Computed values

We ran HSE on Ba3Fe2PbSe9 [P-3m1] and found that its D(E) averaged from about 0.4 eV below to about 0.4 eV above EF is 0.263 states/eV per atom, its near-EF spin polarization is 6.85 % and its largest on-site spin moment is 3.701 Bohr magnetons. When AuZnAl4 [I41/amd] (on the lattice of NiZnAl4) is calculated with HSE, the D(E) averaged from about 0.4 eV below to about 0.4 eV above EF is 0.183 states/eV per atom. We ran r²SCAN on Ga2 Sb1 Se1 Te3 [Cm] and found that its D(E) averaged from about 0.4 eV below to about 0.4 eV above EF is 0.434 states/eV per atom and its highest Gamma-point phonon wavenumber of the calculated cell is 248.4 1/cm. When Ta4Ni3 [P6/mmm] is calculated with OFR2, the D(E) averaged from about 0.4 eV below to about 0.4 eV above EF is 0.904 states/eV per atom. We ran HSE on SmNi2P2 [Fmmm] (+2% biaxial strain in the (001) plane) and found that its D(E) averaged from about 0.4 eV below to about 0.4 eV above EF is 0.333 states/eV per atom and its largest on-site spin moment is 5.159 Bohr magnetons. When Mg9InGa2 [P4/mmm] is calculated with r²SCAN, the D(E) averaged from about 0.4 eV below to about 0.4 eV above EF is 0.373 states/eV per atom. We ran r2SCAN+rVV10 on MnFeNiGa intermetallic [Imm2] and found that its D(E) averaged from about 0.4 eV below to about 0.4 eV above EF is 0.634 states/eV per atom, its near-EF spin polarization is 53.85 % and its largest on-site spin moment is 3.151 Bohr magnetons. When YPdIn [P-62m] is calculated with TM, the D(E) averaged from about 0.4 eV below to about 0.4 eV above EF is 0.607 states/eV per atom. We ran GGA-PBEsol on Ti3ZnCu2Ga6 [C2/m] and found that its D(E) averaged from about 0.4 eV below to about 0.4 eV above EF is 0.361 states/eV per atom, its GH is 79.03 GPa, its Hill-averaged Young's modulus is 196.6 GPa, its highest Gamma-point phonon wavenumber of the calculated cell is 299.9 1/cm, its ΔH_mix relative to TiZnGa2 (P4/mmm) and TiCuGa2 (P4/mmm) is -8.501 meV per atom and its ν_VRH is 0.244. When Fe2CoPt6Ni3 [C2/m] is calculated with r2SCAN+rVV10, the D(E) averaged from about 0.4 eV below to about 0.4 eV above EF is 0.642 states/eV per atom, the near-EF spin polarization is -53.91 % and the largest on-site spin moment is 3.462 Bohr magnetons. When Sr2Ir2CdSi (strontium iridium cadmium silicide) [P4mm] is calculated with r²SCAN, the D(E) averaged from about 0.4 eV below to about 0.4 eV above EF is 0.252 states/eV per atom and the highest Gamma-point phonon wavenumber of the calculated cell is 392.1 1/cm. We ran r2SCAN+rVV10 on La2Fe2AlSiC [Cm] and found that its D(E) averaged from about 0.4 eV below to about 0.4 eV above EF is 0.462 states/eV per atom and its ΔH_mix relative to La2Fe2Al2C (C2/m) and La2Fe2Si2C (C2/m) is -11.63 meV per atom. We ran r2SCAN-L on Cu4Ag4Ge (copper silver germanide) [I4/mmm] and found that its D(E) averaged from about 0.4 eV below to about 0.4 eV above EF is 0.284 states/eV per atom. We ran rev-vdW-DF2 on S1 Se2 Te3 Zn6 [C2] and found that its D(E) averaged from about 0.4 eV below to about 0.4 eV above EF is 0.310 states/eV per atom. We ran GGA-PBEsol on C1 Ge1 Pb10 [P3m1] and found that its D(E) averaged from about 0.4 eV below to about 0.4 eV above EF is 0.380 states/eV per atom, its GH is 6.96 GPa, its Hill-averaged Young's modulus is 19.54 GPa, its elastic modulus C11 is 39.19 GPa, its elastic modulus C12 is 29.40 GPa and its elastic modulus C13 is 28.05 GPa. When Ca4 Se1 Sn2 Te7 [Pm] is calculated with r²SCAN (remark: doubtful), the D(E) averaged from about 0.4 eV below to about 0.4 eV above EF is 0.355 states/eV per atom. When Mn4Pt4BiSb3 (manganese platinum bismuth antimonide) [P-43m] is calculated with WC, the D(E) averaged from about 0.4 eV below to about 0.4 eV above EF is 0.300 states/eV per atom, the near-EF spin polarization is 64.12 % and the largest on-site spin moment is 3.825 Bohr magnetons. We ran HISS on Au1 Cu1 La2 Sn2 Zn4 [Amm2] and found that its D(E) averaged from about 0.4 eV below to about 0.4 eV above EF is 0.320 states/eV per atom. When TaNb2Mo3 intermetallic [P2/m] is calculated with r²SCAN, the D(E) averaged from about 0.4 eV below to about 0.4 eV above EF is 0.720 states/eV per atom. We ran SCAN+rVV10 on Al1 C1 Ga1 La1 Mn2 [P4mm] and found that its D(E) averaged from about 0.4 eV below to about 0.4 eV above EF is 0.415 states/eV per atom, its near-EF spin polarization is 25.44 % and its largest on-site spin moment is 3.028 Bohr magnetons. We ran GGA-PBEsol on LaC (lanthanum carbide) [I4/mmm] and found that its D(E) averaged from about 0.4 eV below to about 0.4 eV above EF is 0.596 states/eV per atom. When Ga2 N1 P1 [P4/mmm] is calculated with vdW-DF-cx, the D(E) averaged from about 0.4 eV below to about 0.4 eV above EF is 0.397 states/eV per atom. We ran HISS on Co2Al2GaSi (cobalt aluminum gallium silicide) [Imma] (remark: doubtful: the run may have ended in a false, metastable or unconverged electronic or spin state) and found that its D(E) averaged from about 0.4 eV below to about 0.4 eV above EF is 0.173 states/eV per atom, its near-EF spin polarization is 4.86 % and its largest on-site spin moment is 0.035 Bohr magnetons. We ran WC on Hf4NbVC6 (hafnium niobium vanadium carbide) [C2/m] and found that its D(E) averaged from about 0.4 eV below to about 0.4 eV above EF is 0.306 states/eV per atom. We ran optB86b-vdW on MgCuAl intermetallic [Imma] and found that its D(E) averaged from about 0.4 eV below to about 0.4 eV above EF is 0.274 states/eV per atom. When Pt4AlGa3Ge4 [P-43m] is calculated with r2SCAN+SOC, the D(E) averaged from about 0.4 eV below to about 0.4 eV above EF is 0.276 states/eV per atom. When CrCuSe4 [P2/m] (on the lattice of CrAuSe4) is calculated with PBEsol+SOC, the D(E) averaged from about 0.4 eV below to about 0.4 eV above EF is 0.364 states/eV per atom, the largest on-site spin moment is 2.834 Bohr magnetons and the magnitude of the largest atomic orbital magnetic moment is 0.017 Bohr magnetons. When Hf4PdIn intermetallic [P2/m] is calculated with BEEF-vdW, the D(E) averaged from about 0.4 eV below to about 0.4 eV above EF is 0.803 states/eV per atom. When WF5 (tungsten(V) fluoride) [C2/c] is calculated with MS-PBEl, the D(E) averaged from about 0.4 eV below to about 0.4 eV above EF is 0.555 states/eV per atom. When As1 Ge5 Ta3 [C2] is calculated with GGA-PBEsol, the D(E) averaged from about 0.4 eV below to about 0.4 eV above EF is 0.343 states/eV per atom, the GH is 111.9 GPa, the Hill-averaged Young's modulus is 273.0 GPa, the highest Gamma-point phonon wavenumber of the calculated cell is 255.0 1/cm, the ΔH_mix relative to TaGe2 (P6222) and TaAs2 (P6222) is -5.001 meV per atom and the ν_VRH is 0.220. When MnAu4 intermetallic [C2/m] is calculated with vdW-DF-C09 (remark: not the ground state), the D(E) averaged from about 0.4 eV below to about 0.4 eV above EF is 0.385 states/eV per atom and the largest on-site spin moment is 4.072 Bohr magnetons. In the lab, MnAu4 (I4/m) shows an ordered moment of 4.15 μB (for Mn, ordered alloy). We ran r2SCAN-L on Nb6Pt3CuNi2 intermetallic [C2/m] (at 20 GPa) and found that its D(E) averaged from about 0.4 eV below to about 0.4 eV above EF is 0.622 states/eV per atom.